Simulation summary

At the HSE06 on r²SCAN+rVV10 geometries level, polar orthorhombic (Pca21) Hf0.5Zr0.5O2 with C on 3.12% of the anion sites and compensating vacancies on 3.12% of the O sites (stress-free, one quasi-random Hf16Zr16C2O60 cell, uniform polarization reversal through the tetragonal structure) (remark: not checked against measurements; the reversed state isn't stable) shows an energy barrier to the tetragonal phase of 25.8 meV per formula unit.